1. Mg6In2N (Fm-3m): HSE06 hybrid DFT (remark: doubtful: it includes the strain energy of another functional's geometry) formation energy -0.2 eV per atom
2. ordered FrBr0.8I0.2 (Immm): r2SCAN meta-GGA formation energy -2.0 eV per atom
3. CdHg4SSe4 (Imm2): SevenNet-l3i5 (machine-learned potential) formation energy -0.3 eV per atom
4. ZrPtSi (P63mc): HSE06 hybrid DFT (remark: doubtful: it includes the strain energy of another functional's geometry) formation energy -1.2 eV per atom